Computed values

Task: estimate the r2SCAN meta-GGA result for an O atom (bonded to 1 In, 1 Ga and 2 Zn; 2.86 Å from the defect) at an O vacancy holding one H (charge +1; as H on metal; the missing O was bonded to 1 In, 1 Ga and 2 Zn; nearest metals Ga at 2.0 Å, Zn at 2.2 Å, Zn at 2.4 Å, In at 3.0 Å and Ga at 3.1 Å) in amorphous-phase InGaZnO$_4$ (remark: such values missed their lab check; a learned potential made the glass).
Answer: ¹⁷O quadrupole coupling constant (C_Q) 3.12 MHz and EFG asymmetry parameter η 0.62

Task: estimate the r2SCAN meta-GGA result for an O atom (bonded to 2 In, 1 Ga and 1 Zn; to 2 In and 1 Ga without the defect; 3.60 Å from the defect) at interstitial H (charge +1; as a hydroxyl; nearest metals Zn at 2.4 Å, In at 2.6 Å, Ga at 2.6 Å, In at 2.7 Å and In at 2.8 Å) in a-In–Ga–Zn–O with cation ratio In:Ga:Zn = 10:1:1 (remark: such values missed their lab check; a learned potential made the glass; the sign means little, as η is near 1).
Answer: ¹⁷O quadrupole coupling constant (C_Q) 3.55 MHz and EFG asymmetry parameter η 0.96